With r2SCAN, we obtain for an O atom (bonded to 1 In, 2 Ga and 1 Zn at 1.97 to 2.20 Å) in InGaZnO$_4$ in the amorphous phase (quenched structure 3, no defects) (remark: such values missed their lab check; a learned potential made the glass) a quadrupole coupling C_Q of ¹⁷O of 1.93 MHz and a field-gradient asymmetry η of 0.80.
With LAK on r2SCAN geometries, we obtain for an O atom (bonded to 3 In and 1 Zn; 3.37 Å from the defect) at an O vacancy (charge 0; the missing O was bonded to 4 In; nearest metals In at 1.9 Å, In at 2.1 Å, In at 2.2 Å, In at 2.4 Å and Zn at 3.5 Å) in amorphous oxide of In and Zn in the atomic ratio 1:1 (remark: such values missed their lab check; a learned potential made the glass; it may ionize in a larger cell) a quadrupole coupling C_Q of ¹⁷O of -2.85 MHz.
Calculations on an O atom (bonded to 4 In at 2.07 to 2.54 Å) in amorphous InGaZnO_x (In/Ga/Zn molar ratio 3/1/2) (quenched structure 2, no defects) with r2SCAN (remark: such values missed their lab check; a learned potential made the glass) yield a quadrupole coupling C_Q of ¹⁷O of 3.19 MHz and a field-gradient asymmetry η of 0.71.
With LAK on r2SCAN geometries, we obtain for an O atom (bonded to 1 In and 2 Ga at 1.87 to 2.05 Å) in amorphous In-Ga-Zn oxide (In:Ga:Zn = 4:1:1) (defect-free, quenched sample 3) (remark: such values missed their lab check; a learned potential made the glass) a quadrupole coupling C_Q of ¹⁷O of 4.27 MHz.